First-principles data

Crystal & Space group & Case & measured & Method & Remark & Result \\
\hline
VCr2 & P21/m & - & - & LDA & doubtful: it includes the strain energy of another functional's geometry & E$_{form}$ -0.04 eV atom⁻¹ \\
RuIn$_3$ & P4$_2$/mnm, No. 136 & - & - & HSE06 & - & V/N 22.3 Å³ per atom \\
Li$_2$CdGeS$_3$Se & Cm, No. 8 & - & - & r²SCAN & - & E$_{form}$ -0.98 eV atom⁻¹ \\
Zn$_4$NiAuGa$_2$ & P4/mmm, No. 123 & - & - & SevenNet-l3i5 (machine-learned potential) & - & V/N 15.4 Å³ per atom \\
ZrMo2O8 & P-3m1 & at 4.5 GPa & - & SCAN+rVV10 & - & directionally averaged hole effective mass (harmonic mean) 2.320 m_0 \\
A15 Nb3Si & Pm-3n & - & - & AM05 & - & density of states N(E) averaged over approximately E$_F$ ± 0.2 eV 1.349 states/eV per atom \\
HgZnSe$_2$ & P1, No. 1 & Cm site ordering, fraction of unlike pairs = 58% & - & HSE06 & - & calculated band gap E$_g$ 0.95 eV \\
Sr$_3$NiN$_2$O & P4/mmm, No. 123 & same cell size and shape as Ba$_3$NiN$_2$O & - & PBEsol & - & calculated band gap E$_g$ 0.00 eV \\
MgLa$_2$NiIn & P4/mmm, No. 123 & sheared by +1.5% between the [110] and [001] axes & - & LDA & - & density of states N(E) averaged over approximately E$_F$ ± 0.2 eV 0.814 states/eV per atom \\
Mg2Sn5S5Se2 & R3m & -0.8% biaxial strain in the (10-10) plane & - & PBEsol & - & V/N 22.6 Å³ per atom \\
NbWRu2Rh2 & Imm2 & - & - & r²SCAN & - & V/N 15.1 Å³ per atom \\
vysotskite (palladium sulfide) & - & uniaxially strained by +2.4% along [100] & PdS (P42/m): band gap = 1.6 eV (approximate, n-type) & HSE06 & - & calculated band gap E$_g$ 0.84 eV \\
CuSiS2Se & C2/m & - & - & PBEsol+DMFT & - & max. long-lived d moment (PM state) 0.085 μ_B; largest instantaneous d-electron local moment 0.462 μ_B; ratio of the quasiparticle effective mass to the band mass 1.056 \\
Bi$_3$MnFeSb$_3$O$_{14}$ & R$\bar{3}$m, No. 166 & - & - & MS-PBEl & not the ground state & density of states N(E) averaged over approximately E$_F$ ± 0.4 eV 0.192 states/eV per atom; spin polarization near the Fermi level -96.15 %; highest spin magnetic moment among all atomic sites 4.484 μ_B \\
YCr$_2$Ge$_2$ & I4/mmm, No. 139 & - & - & r²SCAN & - & crystal density 6.214 g/cm3; ⟨d$_{NN}$⟩ 2.625 Å; lattice parameter a 4.046 Å; lattice constant c 11.04 Å; ⟨d$_{NN}$⟩ (Ge site, 5-fold coordination) 2.521 Å \\
Sr3SnS & Pm-3m & - & - & r²SCAN & - & E$_{form}$ -1.27 eV atom⁻¹ \\